{"compound": "amorphous InGaZnO4 of low density (5.53 g/cm³)", "system": "O atom (bonded to 1 In, 1 Ga and 2 Zn; to 1 Ga and 2 Zn without the defect; 3.66 Å from the defect) at an O vacancy holding one H (charge +1; as H on metal; the missing O was bonded to 1 In, 2 Ga and 1 Zn; nearest metals Ga at 1.7 Å, In at 2.5 Å, Ga at 2.6 Å, Zn at 2.7 Å and Ga at 3.4 Å)", "method": "DFT (r2SCAN)", "remark": "not checked against measurements; a learned potential made the glass; without the cell's charged background, about 0.2 eV higher per unit of positive charge; with the core hole its sign may differ", "initial-state O 1s binding-energy shift (relative to its element's mean in the defect-free film) [eV]": -0.28, "initial-state O 1s binding-energy shift (relative to the same atom without the defect) [eV]": -0.10}